Simulation summary

Ag4HgSi2S7 in Cc; r2SCAN; average volume of silver atoms by Bader partitioning: 21.3 Å³; average volume of mercury atoms by Bader partitioning: 24.4 Å³; average volume of silicon atoms by Bader partitioning: 6.0 Å³; average volume of sulfur atoms by Bader partitioning: 26.2 Å³
CaCoP in P2_13; r2SCAN; average volume of calcium atoms by Bader partitioning: 13.6 Å³; average volume of cobalt atoms by Bader partitioning: 16.4 Å³; average volume of phosphorus atoms by Bader partitioning: 22.1 Å³
BiPoO4 in Cc; r2SCAN; average volume of bismuth atoms by Bader partitioning: 18.1 Å³; average volume of polonium atoms by Bader partitioning: 15.0 Å³; average volume of oxygen atoms by Bader partitioning: 14.0 Å³
Nb2Cr3Mn in R-3m; r2SCAN; average volume of niobium atoms by Bader partitioning: 15.3 Å³; average volume of chromium atoms by Bader partitioning: 13.3 Å³; average volume of manganese atoms by Bader partitioning: 13.8 Å³
TiIrZn in P-3m1; r2SCAN; average volume of titanium atoms by Bader partitioning: 9.1 Å³; average volume of iridium atoms by Bader partitioning: 22.2 Å³; average volume of zinc atoms by Bader partitioning: 12.3 Å³
YAg2Zn4 in I4/mmm; r2SCAN; average volume of yttrium atoms by Bader partitioning: 16.4 Å³; average volume of silver atoms by Bader partitioning: 18.7 Å³; average volume of zinc atoms by Bader partitioning: 16.5 Å³
AgZnF4 in P2_1/c; r2SCAN; average volume of silver atoms by Bader partitioning: 15.4 Å³; average volume of zinc atoms by Bader partitioning: 8.6 Å³; average volume of fluorine atoms by Bader partitioning: 13.3 Å³
Cu3In2(PO4)4 in P2_1/c; r²SCAN+U; average volume of copper atoms by Bader partitioning: 10.0 Å³; average volume of indium atoms by Bader partitioning: 11.4 Å³; average volume of phosphorus atoms by Bader partitioning: 2.8 Å³; average volume of oxygen atoms by Bader partitioning: 14.4 Å³
AgCu2MnS4 in I-42m; r2SCAN; average volume of silver atoms by Bader partitioning: 20.2 Å³; average volume of copper atoms by Bader partitioning: 13.0 Å³; average volume of manganese atoms by Bader partitioning: 11.7 Å³; average volume of sulfur atoms by Bader partitioning: 23.4 Å³
Sr7CaMn2Fe6O24 in Amm2; r²SCAN+U; average volume of strontium atoms by Bader partitioning: 14.9 Å³; average volume of calcium atoms by Bader partitioning: 11.8 Å³; average volume of manganese atoms by Bader partitioning: 6.7 Å³; average volume of iron atoms by Bader partitioning: 6.6 Å³; average volume of oxygen atoms by Bader partitioning: 11.7 Å³
BaPdPtGa2 in P4/nmm; r2SCAN; average volume of barium atoms by Bader partitioning: 24.2 Å³; average volume of palladium atoms by Bader partitioning: 21.7 Å³; average volume of platinum atoms by Bader partitioning: 27.3 Å³; average volume of gallium atoms by Bader partitioning: 16.0 Å³
WRuZn in P4/nmm; r2SCAN; average volume of tungsten atoms by Bader partitioning: 14.4 Å³; average volume of ruthenium atoms by Bader partitioning: 16.6 Å³; average volume of zinc atoms by Bader partitioning: 12.2 Å³
Mg13Ga3 in Amm2; r2SCAN; average volume of magnesium atoms by Bader partitioning: 15.5 Å³; average volume of gallium atoms by Bader partitioning: 46.6 Å³
Na2Pt3O8 in C2/m; r2SCAN; average volume of sodium atoms by Bader partitioning: 8.9 Å³; average volume of platinum atoms by Bader partitioning: 12.7 Å³; average volume of oxygen atoms by Bader partitioning: 14.2 Å³
rubidium hexafluoroantimonate in R-3; r2SCAN; average volume of rubidium atoms by Bader partitioning: 25.6 Å³; average volume of antimony atoms by Bader partitioning: 8.1 Å³; average volume of fluorine atoms by Bader partitioning: 15.9 Å³
MnNi2Rh3 in Cmmm; r2SCAN; average volume of manganese atoms by Bader partitioning: 9.8 Å³; average volume of nickel atoms by Bader partitioning: 10.7 Å³; average volume of rhodium atoms by Bader partitioning: 15.0 Å³